As2S3Sb2SeTe2, freestanding sheet by hybrid DFT (HSE06) (remark: doubtful) -> ionization energy 6.27 eV
NiBrI (space group R3m), +1.5% biaxial strain in the (0001) plane by PBE+D3(BJ) -> lattice constant a 3.840 Å, lattice constant c 18.11 Å, density 5.720 g/cm³, mean distance to the nearest neighbour 2.627 Å, shortest distance from I to its first shell of neighbours 2.678 Å, longest distance from I to its first shell of neighbours 2.678 Å
SnGe4SeTe4 (space group R3m) by rVV10 -> volume 29.3 Å³/atom
Na4RuIrO6 (space group C2) by r2SCAN+rVV10 -> largest spin moment on one atom 1.674 μB